DFT results

Ba2Mg2As2O (space group I4/mmm) by LAK -> theoretical lowest direct bandgap 0.887 eV
Ca2GeS3 (space group P-3m1) by MS1 -> theoretical lowest direct bandgap 2.184 eV
Al₂GaScN₄ (space group P3m1), [0001] axis strained uniaxially by -1.5% by r²SCAN0 -> theoretical lowest direct bandgap 5.424 eV
CaLiAs (space group I4/mmm) by HSE (remark: doubtful) -> theoretical lowest direct bandgap 0.631 eV
InSrCsI₆ (space group P312) by LC-ωPBE+SOC -> theoretical lowest direct bandgap 7.276 eV
Sr₄Se₂BrCl₃ (space group Cm), keeping the Sr₄Te₂BrCl₃ lattice by optB88-vdW -> theoretical lowest direct bandgap 3.071 eV
PCl₂Br (space group P1), keeping the AsCl₂Br lattice by rVV10 -> theoretical lowest direct bandgap 2.327 eV
ZrSnSi₂O₇ (space group C2), keeping the SnZrGe₂O₇ lattice by GGA-PBEsol -> theoretical lowest direct bandgap 3.116 eV
InSc₅N₆ (space group P3̄m1) by HSE -> theoretical lowest direct bandgap 2.396 eV, direction-averaged hole mass mh (harmonic mean) 0.384 m0
Ba₃S₂Te (space group P3̄m1) by WC -> theoretical lowest direct bandgap 1.698 eV
MgCs₂H₄ (space group I4/mmm) by GGA-PBEsol -> theoretical lowest direct bandgap 3.121 eV
Tl₃AgAs₂Se₂ (space group P4̄m2), keeping the AgIn₃As₂Se₂ lattice by PBEsol0 (remark: doubtful: the run may have ended in a false, metastable or unconverged electronic or spin state) -> theoretical lowest direct bandgap 0.701 eV